Calculated properties

Task: estimate the HSE06 result for the (110) cubic La2InGa surface in Fm-3m (slab thickness = 8.1 Å).
Answer: E_vac − E_F 3.42 eV

Q: What does PBEsol give for SrHg3 in P63/mmc?
A: The average DOS within approximately ±0.4 eV of the Fermi level is 0.516 states/eV per atom.